ZrPd5As (P4/mmm), Ta substituting for Zr, 1 in 4; MACE-MPA-0 (machine-learned potential); ΔE_sub 1.58 eV
BaSiTe3 (P-1), (100) surface, 16.9 Å film; HSE06 (remark: doubtful: it includes the strain energy of another functional's geometry); E_surf 0.08 J m-2
Mg3InAlO6 (No. 160), chlorine substitutional on oxygen (Cl_O) (site 3 of 6), on 1 of 18 sublattice sites; r2SCAN; a-axis lattice constant 3.365 angstrom; cell length c 40.88 angstrom; mean distance between the dopant and its 3 nearest neighbours 2.278 angstrom; ΔV/V (per-atom volumes) 6.560 %
SrMgZnGe2 (I-4m2), (100) surface, 6.6 Å film; PBEsol (remark: doubtful); DOS near EF (about ±0.2 eV) 0.480 states/eV per atom